DFT results

With r2SCAN meta-GGA, we obtain for the (20-21) surface of Ti4SiC2 (P63/mmc) a vacuum work function of 3.7 eV.